1. orthorhombic Nb5Cr in Cmmm, #65, -2.4% (010) biaxial strain: SevenNet-l3i5 (machine-learned potential) V/N 17 Å³ per atom